Simulation summary

reaction HfCl<sub>4</sub>(C<sub>2</sub>H<sub>4</sub>)(g) + e⁻ → HfCl<sub>4</sub>⁻(g) + C<sub>2</sub>H<sub>4</sub>⁺(g) + e⁻ by CCSD(T)//ωB97X-D3(BJ) (remark: not checked against measurements) → thermochemical threshold energy at 0 K 9.50 eV
gas-phase dissociative ionization e⁻ + ZnMe(NC4H8) → Zn(NC4H8)⁺ + CH3 + 2 e⁻, ligand: pyrrolidino by CCSD(T)//ωB97X-D3(BJ) (remark: not checked against measurements) → thermochemical threshold energy at 0 K 10.45 eV
gas-phase dissociative ionization e⁻ + Pt(CO)3(PMe3) → Pt(CO)2(PMe3) + CO⁺ + 2 e⁻ by B2GP-PLYP-D3(BJ)//ωB97X-D3(BJ) (remark: not checked against measurements) → thermochemical threshold energy at 0 K 14.91 eV
dissociative ionization of gaseous Co(CF<sub>3</sub>)(CO)<sub>4</sub> by electron impact to give Co(CO)<sub>4</sub> + CF<sub>3</sub>⁺ + 2 e⁻ by PBE0-D3(BJ)//ωB97X-D3(BJ) (remark: not checked against measurements; the double hybrid and the other functionals disagree) → thermochemical threshold energy at 0 K 10.98 eV
gas-phase dissociative ionization e⁻ + MgCp(OtBu) → MgCp + OtBu⁺ (rearranged) + 2 e⁻ by r2SCAN-D4//ωB97X-D3(BJ) (remark: not checked against measurements) → thermochemical threshold energy at 0 K 9.85 eV
the gas-phase dissociative electron attachment e⁻ + WCl5(thf) → WCl4(thf) + Cl⁻, thf: tetrahydrofuran by r2SCAN-D4//ωB97X-D3(BJ) (remark: not checked against measurements) → thermochemical threshold energy at 0 K -0.54 eV
gas-phase dissociative electron attachment e⁻ + VHEt3 → VHEt2 + C2H5⁻ by ωB97M-V//ωB97X-D3(BJ) (remark: not checked against measurements) → thermochemical threshold energy at 0 K 1.97 eV
gas-phase dissociative electron attachment e⁻ + Sn(OH)(iPr-amd) → Sn(OH)⁻ + iPr-amd, iPr-amd: N,N'-diisopropylacetamidinato by B2GP-PLYP-D3(BJ)//ωB97X-D3(BJ) (remark: not checked against measurements) → thermochemical threshold energy at 0 K 2.99 eV
gas-phase ion-pair formation e⁻ + NiMe2(tmeda) → NiMe(tmeda)⁺ + CH3⁻ + e⁻, tmeda: tetramethylethylenediamine by B2GP-PLYP-D3(BJ)//ωB97X-D3(BJ) (remark: not checked against measurements) → thermochemical threshold energy at 0 K 7.66 eV
the gas-phase dissociative electron attachment e⁻ + Ni(vtms)(CO)3 → Ni(vtms)(CO)2⁻ + CO, vtms: vinyltrimethylsilane by PBE0-D3(BJ)//ωB97X-D3(BJ) (remark: not checked against measurements; the double hybrid and the other functionals disagree) → thermochemical threshold energy at 0 K 0.08 eV
the gas-phase dissociative electron attachment e⁻ + CoFCl(tmeda) → CoCl(tmeda) + F⁻, tmeda: tetramethylethylenediamine by r2SCAN-D4//ωB97X-D3(BJ) (remark: not checked against measurements) → thermochemical threshold energy at 0 K 1.78 eV
gas-phase electron-attachment dissociation of LaCl<sub>3</sub>(NC5H5) into [LaCl<sub>2</sub>(NC5H5)]⁻ + Cl, py: pyridine by PBE0-D3(BJ)//ωB97X-D3(BJ) (remark: not checked against measurements) → thermochemical threshold energy at 0 K 3.20 eV